DFT (PBE) predicts that a neutral vacancy on the Sn sublattice (V_{Sn}) (site 1 of 2) in Sn₂GeSiO₈ (space group P2, #3) (48 atoms per supercell) has a net spin moment of the cell of 4 μB and a largest spin moment on one atom of 0.548 μB. DFT (PBE) predicts that Ga substituting for Sn in Ba2SnO4 (space group Pbam) (1 in 4) has a net spin moment of the cell of 0.998 μB and a largest spin moment on one atom of 0.281 μB. hybrid DFT (HSE06) predicts that Sb-site Sn (Sn_{Sb}) in hexagonal Rb₃Sb (1 out of 6) (remark: doubtful) has a net spin moment of the cell of 1 μB. DFT (PBEsol) predicts that Sb substituting for Cd in CdZnS2 (space group P3m1) (25% Sb) (remark: doubtful) has a net spin moment of the cell of 0.290 μB and a largest spin moment on one atom of 0.068 μB. PBE+D3 predicts that Si-site In (In_{Si}) (site 4 of 5) in GeSi₅N₈ (space group Pm, #6) (1 out of 10) (remark: doubtful: the moment doesn't fit the electron count, so bands are partly filled on this k-mesh) has a net spin moment of the cell of 0.667 μB and a largest spin moment on one atom of 0.078 μB. vdW-DF-C09 predicts that a neutral vacancy on the Ga sublattice (V_{Ga}) (site 3 of 4) in InGa₄P₅ (space group Cm, #8) (30 atoms per supercell) (remark: doubtful) has a net spin moment of the cell of 0.999 μB. DFT-LDA predicts that S-site I (I_{S}) in In₄Se₃S (space group P3m1, #156) (1 out of 4) (remark: doubtful) has a net spin moment of the cell of 0.001 μB and a largest spin moment on one atom of 0.000 μB. AM05 predicts that In substituting for Si (6-fold site) in γ-Si3N4 (space group Fd-3m) (1 in 12) (remark: doubtful) has a net spin moment of the cell of 0.330 μB and a largest spin moment on one atom of 0.039 μB. DFT (PBEsol) gives a neutral Ni-on-Y antisite defect (Ni_{Y}) in half-Heusler YNiBi (24 atoms per supercell) (remark: doubtful: the moment doesn't fit the electron count, so bands are partly filled on this k-mesh) a net spin moment of the cell of 1.593 μB and a largest spin moment on one atom of 0.807 μB. DFT (PBE) gives a neutral vacancy on the Sn sublattice (V_{Sn}) in Li₂SnN₂ (space group P3̄m1, #164) (45 atoms per supercell) a net spin moment of the cell of 4 μB and a largest spin moment on one atom of 0.566 μB. PBE0 gives C-site As (As_{C}) in zinc-blende GeC (1 out of 16) (remark: doubtful) a net spin moment of the cell of 0.250 μB and a largest spin moment on one atom of 0.005 μB. DFT-LDA predicts that Ag substituting for Mg (4-fold site) in Mg2Ti3O8 (space group P63mc) (1 in 4) (remark: doubtful: the moment doesn't fit the electron count, so bands are partly filled on this k-mesh) has a net spin moment of the cell of 0.840 μB and a largest spin moment on one atom of 0.295 μB. DFT (PBE) predicts that a neutral vacancy on the O sublattice (V_{O}) (site 2 of 7) in TaNbO₅ (space group Pmm2, #25) (28 atoms per supercell) (remark: doubtful) has a net spin moment of the cell of 0.217 μB and a largest spin moment on one atom of 0.029 μB. DFT (r2SCAN) predicts that a neutral interstitial H atom (Hᵢ) in Na₅Cl₄Br (space group R3̄m, #166) (30 atoms per supercell) has a net spin moment of the cell of 1 μB and a largest spin moment on one atom of 0.337 μB. HSEsol predicts that a neutral vacancy on the Te sublattice (V_{Te}) (6-fold site) in a sheet of Sb₄S₃SeTe₂ (20 atoms per supercell) (remark: doubtful: the k-mesh, or the interpolation on it, may be too coarse) has a net spin moment of the cell of 0.500 μB. DFT (PBE) predicts that a neutral vacancy on the Zn sublattice (V_{Zn}) in ZnTe (space group I4̄m2, #119) (-1.2% biaxial strain in the (001) plane, 32-atom supercell) (remark: doubtful) has a net spin moment of the cell of 0.495 μB and a largest spin moment on one atom of 0.039 μB.